Simulation summary

hexagonal Y$_3$Ag$_3$Au$_2$ (P-62m); DFT-r2SCAN; formation energy: -0.57 eV per atom
orthorhombic W$_2$Pd$_3$Pt (Pmm2); DFT-r2SCAN; nearest neighbours (Pd–Pd): 2.69 Å; nearest neighbours (Pd–Pt): 2.72 Å; nearest neighbours (W–Pd): 2.73 Å; nearest neighbours (W–Pt): 2.75 Å